With DFT-r2SCAN, we obtain for scandium tantalate (ScTaO4) (P2_12_12) an energy relative to the P2/c ordering of 41.65 meV atom⁻¹. With DFT-HSE06, we obtain for Sn3In3Pd4 (P-1) (remark: doubtful: it includes the strain energy of another functional's geometry) an energy relative to the P2/c ordering of 2.293 meV atom⁻¹.